r2SCAN meta-GGA gives a neutral Ir vacancy in IrRhCuSi (F-43m) (32-atom cell) an electronic density of states near the Fermi level (within about 0.4 eV) of 0.414 states/eV per atom.
optB86b-vdW predicts that the ordered Si0.5Ge0.25Sn0.25(010) surface (Fmm2) (14.5 Å film, hydrogen-capped) has a VBM depth below vacuum of 4.37 eV.
r2SCAN meta-GGA predicts that Ca2LaTaO6 (C2/m) has an effective mass of electrons of 0.81 m0.
r2SCAN meta-GGA gives Ni3PtTa8 (P422) a ρ of 15.74 g/cm3, a mean NN distance of 2.556 Å, a unit cell dimension a of 6.250 Å, a unit cell dimension c of 4.911 Å, a mean bond length at the Ni site for 10-fold coordination of 2.603 Å and a mean bond length at the Pt site for 10-fold coordination of 2.656 Å.
HSEsol predicts that a neutral oxygen vacancy (next to 1 Au and 2 Mn) in AuMnO3 (P21/m) (30-atom cell) (remark: not the ground state) has a theoretical widest DOS gap near the Fermi level EF of 1.364 eV, a theoretical HOMO-LUMO gap of 1.364 eV, a M_tot per cell of 24 μB and a maximum spin magnetic moment on a single atom of 3.516 μB.
BEEF-vdW predicts that an aluminum dopant on a tin site (9-fold site) in La10O3Sn4 (I4/mmm) (1 in 8) (remark: doubtful: it includes the strain energy of another functional's geometry) has a ΔE_sub of 1.23 eV.
r2SCAN meta-GGA predicts that Si substituting for Ga (site 1 of 6) in Ga2NP (Cm) (1 in 12) has a ΔE_sub of 0.71 eV.
DFT (PBEsol) gives YSc2Zn (P4/mmm) an electronic density of states near the Fermi level (within about 0.4 eV) of 1.265 states/eV per atom.
r2SCAN+SOC gives BiPd6Zr (P4/mmm) an electronic density of states near the Fermi level (within about 0.4 eV) of 0.404 states/eV per atom.
DFT (PBEsol) gives Mn2O8SnSr2 (C2/m) a compression modulus of 126 GPa.
SG4 predicts that a gallium dopant on a silicon site in Rh2Si (Pnma) (1 in 8) has an electronic density of states near the Fermi level (within about 0.4 eV) of 0.682 states/eV per atom.
MACE-MPA-0 (machine-learned potential) gives Sr2Ni3RuGe4 (C222) (remark: doubtful: the cell and its end members may not have kept one structure) an E_mix (ref. SrRu2Ge2 and SrNi2Ge2, both I4/mmm) of 5.575 meV per atom.
HSE06 hybrid DFT predicts that the B2Ta2W(100) surface (P4/mbm) (9.1 Å film) has a work function Φ of 4.21 eV.
r2SCAN meta-GGA gives Au2Ir3La4Rh (Cm) a mean bond length at the Rh site for 7-fold coordination of 2.850 Å and a mean bond length at the Ir site for 7-fold coordination of 2.847 Å.
r2SCAN meta-GGA gives a neutral arsenic vacancy in AsBiSc4Se2 (P2/m) (32-atom cell, from the pure elements) a ΔEf of 4.08 eV.
HSE06 hybrid DFT predicts that SrAgIn2Sn (I4mm) (remark: doubtful: it includes the strain energy of another functional's geometry) has a heat of formation of -0.39 eV atom⁻¹.
PET-MAD-S 1.6 (machine-learned potential) predicts that Ag2Au7Cd (C2/m) has a transverse elastic wave velocity in the polycrystal of 1.205 km s⁻¹ and a θD from the mean sound velocity of 155.2 K.
DFT (PBEsol) predicts that a (11-20) film of LiCrSe2 (about 7 Å thick ({110} on the underlying cubic axes)) has a maximum spin magnetic moment on a single atom of 2.937 μB.
r2SCAN meta-GGA predicts that a neutral Sc vacancy (6-fold site) in Sc3BC3 (P4/mmm) (28-atom cell, from the pure elements) has a ΔEf of 7.54 eV.
mBEEF gives the GdTe2Tl(11-20) surface (R-3m) (8.8 Å film) a net magnetization of 1.75 μB per atom.
r2SCAN meta-GGA gives CaLa2O6Rh (R-3) a theoretical energy gap of 0.00 eV.
HSEsol gives Hg2ZnSTe2 (P3m1) a theoretical energy gap of 0.00 eV.
DFT (PBEsol) predicts that Al5Co2Ni2Pt (P4/mmm) has an electronic density of states near the Fermi level (within about 0.2 eV) of 0.454 states/eV per atom, a VRH shear modulus G of 84.90 GPa, a polycrystalline Young's modulus (Hill) of 221.3 GPa, a stiffness matrix element C11 of 292.0 GPa, a stiffness matrix element C12 of 114.5 GPa and a stiffness matrix element C13 of 164.5 GPa.
HSE06 hybrid DFT gives the ClCsF2(010) surface (C2/m) (12.1 Å film) a theoretical energy gap of 5.43 eV.
DFT-LDA predicts that a two-dimensional (2D) nanosheet of ordered GaSe0.5S0.5 (R3m) (2 layers) has a cleavage energy Ecl of 0.15 J m⁻².
PBEsol+D3(BJ) predicts that CaMgS2 (Cmcm) has a theoretical energy gap of 2.83 eV.
HSE06 hybrid DFT gives a neutral oxygen vacancy (4-fold site) in ZnSiO3 (zinc metasilicate) (Pnma) (40-atom cell) a theoretical widest DOS gap near the Fermi level EF of 3.639 eV and a theoretical HOMO-LUMO gap of 3.639 eV.
SevenNet-l3i5 (machine-learned potential) predicts that a neutral strontium vacancy (site 2 of 2) in O9Sr3Ta2Ti (P-3m1) (30-atom cell, from the pure elements) has a ΔEf of 2.00 eV.
HSE12 predicts that the Ta3W4(101) surface (I4/mmm) (9.5 Å film) (remark: doubtful: it includes the strain energy of another functional's geometry) has an E_surf of 3.97 J m⁻².
r2SCAN meta-GGA predicts that a neutral C-on-As antisite in TiNbCAs (P-3m1) (32-atom cell) has a mean outward displacement of first-shell atoms from the defect site of -0.161 Å and a maximum host-atom displacement Δr_max of 0.166 Å.
HSE06 hybrid DFT gives a lead dopant on a copper site in BaCuLaS3 (Pnma) (1 in 8) (remark: doubtful: the cell isn't fully relaxed) a ΔE_sub of 3.36 eV.
r2SCAN meta-GGA gives a neutral indium vacancy in ordered In0.25Ga0.75As0.75Sb0.25 (R3m) (32-atom cell) an electronic density of states near the Fermi level (within about 0.4 eV) of 0.194 states/eV per atom.